1. Ga2NAs (space group P3m1): DFT-PBEsol lattice constant a 3.571 Å, lattice constant c 6.024 Å, density 5.700 g/cm³, mean distance to the nearest neighbour 2.090 Å, shortest distance between two atoms 1.948 Å
2. Ba2ZnGe2O7 (space group P-421m), Sb substituting for Ge, 1 in 4: DFT-PBEsol net spin moment of the cell 0.999 μB, largest spin moment on one atom 0.196 μB
3. YAlO3(1 0 0) surface (space group Pnma), 5.3 Å film: DFT-PBEsol ionization energy 5.8 eV
4. Ge3Si3N8 (space group Imm2), bismuth-for-germanium substitution (Bi_Ge) (4-fold site), 1 in 6: mBJ theoretical widest gap near the Fermi level 1.017 eV, theoretical gap between filled and empty levels 0.000 eV
5. IrPtSi2(0 1 0) surface (space group P21/m), 3.5 Å film: PW91 density of states within about 0.2 eV of the Fermi level 0.507 states/eV per atom
6. PtBi2 (space group I4/mmm), (100) surface, 5.1 Å film: DFT (LDA) (remark: doubtful: it includes the strain energy of another functional's geometry) surface energy 0.9 J/m2
7. Y5Pb3 (space group P63/mcm), neutral Pb vacancy, 32-atom cell, Pb-rich: DFT (r2SCAN) formation energy 3.6 eV
8. MgCl2 (space group Pmma), two-dimensional crystal, 1 layer: DFT (LDA) ionization energy 7.9 eV